crystal, space group, case, functional, remark, result
Ca2Ag5Ga2, P4/mmm, -, r2SCAN, -, shear modulus G 11.3 GPa; Young's modulus E 31.9 GPa; lateral contraction ratio ν 0.42; theoretical density 6.83 g/cm^3; modulus of hydrostatic compression 63.9 GPa; universal anisotropy index A^U 2.0
Sc2TiNiIr2Al3, Amm2, Mössbauer signal from 193Ir nuclei, r2SCAN, -, Ir IS vs. Ir metal 1.58 mm/s
RbVBr5, Imm2, -, r2SCAN+U+rVV10, -, magnetic moment at the V site 1.06 Bohr magnetons
FePt2Cu2, C2/m, -, r2SCAN, -, magnetic moment at the Fe site 3.35 Bohr magnetons; magnetic moment at the Pt site 0.26 Bohr magnetons; magnetic moment at the Cu site 0.03 Bohr magnetons
Na2B29, Imm2, -, r2SCAN, -, 2p orbital population per B atom (occupied states) 2.3; centre of gravity of the occupied B 2p states with respect to the Fermi energy -4.51 eV
CsHgTe2, Cccm, -, r2SCAN+rVV10, -, reflectivity at 450 nm 25 %; reflectivity at 550 nm 30 %; reflectivity at 633 nm 26 %; reflectivity at 650 nm 26 %
Rh5PdPt6, Immm, -, r2SCAN, -, bulk modulus B_0 230 GPa
La2ReO5, I4/m, -, r2SCAN, -, pressure coefficient of the band gap dE_g/dP -2.1 meV/GPa; theoretical band gap volume deformation potential 0.30 eV; theoretical direct-gap volume deformation potential a_V 0.22 eV; modulus of hydrostatic compression 145 GPa
Hf2RhSi2, P4/mbm, -, r2SCAN, "metallic, and in good metals electrons carry most of the heat", Pugh's ratio B/G 1.61; longitudinal wave velocity 5.64 km/s; transverse wave speed c_T 3.29 km/s; average elastic wave velocity v_m 3.65 km/s; Debye temperature (Θ_D) 430 K; κ_min 1.1 W/(m K)
IrSi3P3, P1, -, r2SCAN shifted to the HSE06 gap, -, index of refraction at 589 nm along a principal axis tilted 38° from b 4.21; refractive index at 5° from [001] at a wavelength of 589 nm 4.88; RI at 589 nm (vibration direction 51° from a) 4.92
La2NCl, R-3m, -, r2SCAN, -, reflectivity at 450 nm 10 %; reflectivity at 550 nm 47 %; reflectivity at 633 nm 63 %; reflectivity at 650 nm 64 %
C18H10Br2N2O4, P21/c, -, r2SCAN+rVV10, -, distance between the nearest hydrogen and oxygen atoms 1.05 Å; distance between the nearest carbon and hydrogen atoms 1.08 Å; distance between the nearest carbon and oxygen atoms 1.22 Å; distance between the nearest carbon and nitrogen atoms 1.34 Å; nearest-neighbour C–C distance 1.36 Å; distance between the nearest carbon and bromine atoms 1.89 Å
C18H16Cl2N2O10, P-1, -, r2SCAN+rVV10, -, ⟨V_Bader⟩(C) 8.6 Å3; ⟨V_Bader⟩(H) 5.6 Å3; ⟨V_Bader⟩(O) 15.8 Å3; ⟨V_Bader⟩(N) 6.5 Å3; ⟨V_Bader⟩(Cl) 27.1 Å3
Zr10Zn3Bi3, P-62m, -, r2SCAN, -, 6p orbital population per Bi atom (occupied states) 3.6; centre of gravity of the occupied Bi 6p states with respect to the Fermi energy -3.59 eV
Ba2Cu3ZnF14, C2/c, -, r2SCAN, -, distance between the nearest copper and fluorine atoms 1.87 Å; distance between the nearest zinc and fluorine atoms 2.07 Å; distance between the nearest barium and fluorine atoms 2.64 Å
SrEuAl3O7, Cmm2, -, r2SCAN shifted to the HSE06 gap, -, direct-transition absorption onset at α = 1 × 10⁴ cm⁻¹ 3.21 eV; theoretical onset–gap separation (E_onset − E_gap) 0.05 eV; direct-transition absorption onset at α = 10 × 10⁴ cm⁻¹ 3.56 eV; direct absorption coefficient at 589 nm 0.00 per μm; ideal PCE at 0.5 μm absorber thickness (direct transitions only) 2.7 %
Ag3CrI2F6, C2/m, -, HSE06, -, theoretical smallest direct gap 0.35 eV
W2Ni3Ir4, C2/m, -, r2SCAN, -, ⟨V_Bader⟩(W) 12.5 Å3; ⟨V_Bader⟩(Ni) 10.3 Å3; ⟨V_Bader⟩(Ir) 16.0 Å3
BaSnTe2, P4/mmm, -, r2SCAN+rVV10, -, average Bader charge of Ba 1.37 e; average Bader charge of Sn 0.72 e; average Bader charge of Te -1.04 e
Pd8Ag, I4/mmm, -, r2SCAN, -, shear modulus G 51.5 GPa; Young's modulus E 140 GPa; lateral contraction ratio ν 0.36; theoretical density 11.7 g/cm^3; modulus of hydrostatic compression 171 GPa; universal anisotropy index A^U 1.3
Ba2Mg4AlGe3, P-4m2, -, r2SCAN, -, real permittivity ε′ at 633 nm 9.0; ε_2 at 633 nm 12
LiAgCl2, I-42d, -, HSE06, -, theoretical band gap 4.1 eV
CsTlNiBr6, P312, -, HSE06, -, theoretical smallest direct gap 2.66 eV; theoretical band-gap energy (incl. SOC) 2.52 eV
BaCa2V2O8, R-3m, -, r2SCAN, -, mean atomic volume 14 Å³/atom